| formula | symmetry | system | method | result |
|---|---|---|---|---|
| D022 VPt3 | I4/mmm, #139 | Hf dopant on a vanadium site, 1 in every 9 substituted | PET-OMat-S (machine-learned potential) | ΔE_sub -2.00 eV |
| Mg3V2O8 | Cmce, #64 | Fe dopant on a Mg site (site 2 of 2), 1 in every 6 substituted | PBEsol+DMFT | largest local d moment surviving at long times in the paramagnet 3.742 μB; largest instantaneous d-shell magnetic moment 3.790 μB |
| SrCa3Cd4P6 | Cm, #8 | - | HSE06 hybrid DFT | average bond length from Sr to its 11 closest atoms 3.270 angstrom; average bond length from Ca to its 11 closest atoms 3.233 angstrom |
| CsCl-type SmRh | - | - | PBEsol+SOC | net magnetization 2.69 μ_B/atom |
| CaMgNi2In4 | Amm2 | (010) surface, 6.3 Å film | r2SCAN+rVV10 | E_vac − E_F 3.90 eV |
| Hf2VS4Se2 | P-3m1, #164 | neutral antisite Hf on the vanadium sublattice, 36 atoms/cell | PBEsol+DMFT | largest local d moment surviving at long times in the paramagnet 0.967 μB; largest instantaneous d-shell magnetic moment 1.981 μB |
| HfTi2SiO8 | Cmm2, #35 | neutral missing O atom (next to 1 Hf and 2 Ti), 48-atom host supercell, chemical potentials taken from the elemental phases | MACE-MPA-0 (machine-learned potential) | defect formation enthalpy ΔH_f 4.54 eV |
| BaZnGa | P6_3/mmc, #194 | - | PET-OMat-S (machine-learned potential) | E_form -0.32 eV atom⁻¹ |
| HfTi4N4 (001) surface | I4/m, #87 | d_slab = 4.2 Å | DFT (PBEsol) | specific surface energy 1.68 J/m² |
| ScZnSn | Pnma | (010) surface, 4.3 Å film | HSE06 hybrid DFT | E_vac − E_F 4.22 eV |
| Hf3Rh2CuGaAl2 | Cm | - | DFT (PBEsol) | DOS within ~0.4 eV of E_F 0.377 states/eV per atom |
| MgCd7S8 | P3m1, #156 | Ag dopant on a Cd site (site 2 of 3), 1 in every 14 substituted | MACE-MPA-0 (machine-learned potential) | ΔE_sub 1.43 eV |